DFT results

Q: What does r2SCAN+rVV10 on rev-vdW-DF2 geometries give for an ordered monolayer of the thiol C6H6S (R-SH → RS* + H*, R = phenyl, H* on a surface anion) on bare AlN(10-10) (4.32 molecules per nm², 2 per cell) (remark: not checked against measurements)?
A: The reaction energy per molecule relative to the uncoated surface and gas-phase molecules (negative = favorable) is -3.39 eV.